Calculated properties

The removal of one surface atom as SiBr(g) on H-capped Si(100)-(2×1) dimer surface, one H per dimer atom, after Br substitution of 6.8 H per square nanometre (1.18 nm² cell) was studied in r2SCAN+rVV10 (remark: not checked against measurements; an upper bound), where its E$_{removal}$ (easiest site found, any ligands from the surface) equals 6.19 eV.